Within LAK, Hf2SiNb2N5 (space group Immm) is found to have a DOS near E_F (about ±0.2 eV) of 0.341 states/eV per atom.

Within r²SCAN, CNbSY (space group R3m) (in the unit cell of ScNbCS) is found to have a DOS near E_F (about ±0.2 eV) of 0.247 states/eV per atom and an average electron speed at the Fermi level of 3.880 10⁵ m/s.